When CeMgF6 (R-3) is calculated with r2SCAN+U, the net magnetic moment is 0.00 μB/atom. We ran DFT-PBE on Li4BeO3 (P-1) and found that its calculated least direct gap is 5.24 eV.